monoclinic zirconium niobium silicide (ZrNbSi2) in P21/m by PBEsol → average of the 7 shortest interatomic distances from the Nb site 2.685 Å
ZrNbO4 in P21 by LDA → average of the 7 shortest interatomic distances from the Nb site 2.086 Å